Simulation summary

| formula | space group | system | functional | remark | result | lab value |
|---|---|---|---|---|---|---|
| CsAlSe3 | Cc | +1.6% biaxial strain in the (001) plane, other dimensions held | B3LYP | - | theoretical electronic band gap 3.10 eV | - |
| ordered K0.25Rb0.75F2 | No. 71 | - | PET-MAD-S 1.6 (machine-learned potential) | - | volume per atom 18.4 Å^3/atom | - |
| Ge2Sb2Se5 | No. 160 | - | r2SCAN+rVV10 | - | volume per atom 25.5 Å^3/atom | - |
| Al3PAs2 | P3m1 | +2% uniaxial strain along [1-100] | GFN1-xTB (tight binding) | - | volume per atom 21.7 Å^3/atom | - |
| antiperovskite Cr3GaN | No. 221 | - | PET-OMAD-S (machine-learned potential) | - | bulk modulus B_0 239 GPa | - |
| WNi3 | No. 194 | - | HISS | without LO-TO splitting | highest-frequency Γ mode without LO–TO splitting 293 cm⁻¹ | - |
| ordered Sc0.5Ga0.25Al0.25N | No. 123 | - | PET-MAD-S 1.6 (machine-learned potential) | - | C44 184.5 GPa; isotropic Poisson ratio (VRH) 0.193; longitudinal wave velocity of the polycrystalline aggregate 9.370 km s⁻¹; shear sound speed (polycrystalline) 5.781 km s⁻¹; Debye temperature Θ_D from the average sound velocity 874.6 K | - |
| indium(III) bromide | No. 12 | - | HSE06+D3 | - | theoretical electronic band gap 3.85 eV | - |
| ordered Cd0.75Hg0.25Te | No. 160 | P = 0.5 GPa | HSE | - | volume per atom 34.9 Å^3/atom | - |
| ScGeSbTe4 | No. 160 | -1.5% biaxial strain parallel to (0001) | rVV10 | without LO-TO splitting | highest-frequency Γ mode without LO–TO splitting 232 cm⁻¹ | - |
| AlB2-type ScB2 | P6/mmm | - | PBEsol+SOC | - | heat of formation -0.89 eV atom⁻¹ | formation enthalpy -63.3 kcal/mol (298 K) |
| MgZn3Se4 | R3m | - | CAM-B3LYP | - | volume per atom 23.9 Å^3/atom | - |
| SrAuPtSi2 | No. 119 | constrained to the SrAuCuSi2 lattice | HSE | - | electronic density of states near the Fermi level (within about 0.2 eV) 0.376 states/eV per atom | - |
| GaAlSb2 | P2/m | - | GGA-PBEsol | - | shear modulus (VRH average) 25.89 GPa; VRH Young's modulus 66.19 GPa; isotropic Poisson ratio (VRH) 0.278; estimated Vickers hardness (empirical correlation) 3.910 GPa; longitudinal wave velocity of the polycrystalline aggregate 4.188 km s⁻¹; shear sound speed (polycrystalline) 2.321 km s⁻¹ | Al0.5Ga0.5Sb (alloy, F-43m): Knoop hardness 335 kgf/mm² (polycrystal) |
| Ag3Cd2BiO6 | No. 12 | - | GGA-PBEsol | - | heat of formation -0.69 eV atom⁻¹ | - |
| CdZn5STe4Se | No. 8 | - | DSH | - | theoretical electronic band gap 2.13 eV | - |